When an O atom (bonded to 1 Ga and 2 Zn; 3.91 Å from the defect) at interstitial H (charge -1; as a hydroxyl; nearest metals Ga at 2.5 Å, Zn at 2.5 Å, Ga at 2.9 Å, Zn at 2.9 Å and Zn at 3.2 Å) in low-density amorphous InGaZnO$_{4}$ (4.75 g/cm³) is calculated with r²SCAN (remark: such values missed their lab check; a learned potential made the glass; metals trap two of the electrons, and in HSE06 such forms are almost never as stable as charge +1; includes a lasting rearrangement of the glass), the quadrupole coupling C_Q of ¹⁷O is -5.38 MHz and the field-gradient asymmetry η is 0.81.